First-principles data

Calculations on Ni3Ge2(11-20) (P-6m2) (thickness t = 7.7 Å) with LDA yield a N(E) within ~0.2 eV of E_F of 0.598 states/eV per atom. Calculations on Al2S3 (R-3c) with PBE0@PBE yield a theoretical E_g of 4.1 eV. In experiments on Al2S3 (wurtzite), the band gap is 4.1 eV (298 K). Calculations on the (100) surface of Ni2Al5 (C2/m) (8.9 Å film) with r²SCAN yield a N(E) within ~0.2 eV of E_F of 0.332 states/eV per atom. With PBE, we obtain for a neutral scandium monovacancy (VSc) in ScAlN2 (P3m1) (36-site supercell, all Δμ = 0 relative to the elemental phases) an E_f of 9.6 eV. Calculations on In2AlAs2Sb(100) (Imm2) (thickness t = 6.5 Å) with PBE+D3 yield an ionisation energy of 4.9 eV. With WC, we obtain for Ba2ZrSnO6 (Fm-3m) a mean atomic volume of 14 Å³/atom. Calculations on a sheet of Sb2SSeTe (R3m) (1 layer) with PBE+D3(BJ) yield an energy of cleavage of 0.4 J m-2. With r2SCAN+D3(BJ), we obtain for HgPSe3 (C2/c) a mean spacing of neighbouring layers of 6.774 Å. Calculations on silicon substituting for gallium (SiGa) in GaAs (I-4m2) (12.5% Si doping, -2% biaxial strain in the (001) plane) with PBE yield a length of lattice vector a of 3.997 Å, a unit-cell edge length c of 5.908 Å, an avg. dopant–NN distance (4 neighbors) of 2.454 Å and a lattice volume change on a per-atom basis of 0.684 %. With PBE+D3(BJ), we obtain for a sheet of Ta2PdS6 (C2/m) (2 layers) a work function φ of 5.5 eV. With HSE06@PBE, we obtain for barium substituting for strontium (BaSr) in Sr6GaN5 (P63/mcm) (substitution level 1/12) (remark: doubtful) a theoretical largest E_g near the Fermi energy of 1.198 eV. With LDA, we obtain for iodine substituting for tellurium (I_Te) (next to 3 V) in WVS2Te2 (P3m1) (substitution level 1/8) (remark: doubtful) a N(E) within ~0.4 eV of E_F of 0.370 states/eV per atom and an electron spin polarization in an energy window around E_F of -9.97 %.